{"compound": "GeH₄/fluorinated α-Al₂O₃(0001) (15.3 bridging F nm⁻²)", "system": "coverage 0.73 per nm², intact", "method": "ωB97M-V//r²SCAN+rVV10", "remark": "not checked against measurements", "adsorption energy (negative if bound) [eV]": -0.18}
{"compound": "SiMe4 adsorbed on bare Cu2O(111)", "system": "coverage 0.81 per nm², intact", "method": "ωB97M-V//r²SCAN+rVV10", "remark": "not checked against measurements", "adsorption energy (negative if bound) [eV]": -0.89}
{"compound": "trisilylamine adsorbed on bare MgO(100)", "system": "coverage 0.71 per nm², intact", "method": "rev-vdW-DF2//r²SCAN+rVV10", "remark": "not checked against measurements; at best metastable, as a reacted form is lower in r2SCAN+rVV10", "adsorption energy (negative if bound) [eV]": -0.86}
{"compound": "AlMe2Cl adsorbed on a free monolayer of MoS2", "system": "coverage 0.72 per nm², intact", "method": "rev-vdW-DF2//r²SCAN+rVV10", "remark": "not checked against measurements; counts from the monomer, though the vapour can be largely dimers", "adsorption energy (negative if bound) [eV]": -0.54}